First-principles data

We ran r2SCAN + SOC on p-type transport in Zn$_2$SrBaF$_8$ (I$\bar{4}$, no. 82) (remark: The holes are so heavy that they may hop rather than move in bands, which the calculation assumes) and found that its Seebeck coefficient S at T = 900 K and doping concentration 1e+18 cm⁻³ is 790 uV/K, its Seebeck coefficient S at T = 900 K and doping concentration 1e+19 cm⁻³ is 592 uV/K, its Seebeck coefficient S at T = 900 K and doping concentration 1e+20 cm⁻³ is 393 uV/K and its Seebeck coefficient S at T = 900 K and doping concentration 1e+21 cm⁻³ is 195 uV/K. When SrZnO$_2$ (strontium zinc oxide) (Pna2$_1$, no. 33) is calculated with DFT-r2SCAN, the powder SHG coefficient is 1.60 pm/V, the max. d$_{SHG}$ (all polarizations parallel) is 2.13 pm/V and the Miller's rule coefficient Δ is 0.091 pm/V. We ran r2SCAN+rVV10 and r2SCAN on Al$_2$Se$_3$ (aluminum selenide) (Cc, no. 9) and found that its position of the strongest Raman peak is 158 cm-1, its area percentage of the strongest Raman peak is 42, its Raman scattering efficiency of the most intense mode is 1100 ×10⁻⁹ per cm per sr, its Raman efficiency (total) is 2500 ×10⁻⁹ per cm per sr and its isotropic average of the electronic dielectric tensor is 5.50. We ran DFT-r2SCAN on Cu4In3AlSe8 (P1) and found that its vibrational frequency with the highest IR intensity is 331 cm-1, its I$_{IR}$ of the strongest band is 351 km/mol, its total infrared intensity is 2689 km/mol and its maximum polar LO phonon wavenumber is 352 cm-1.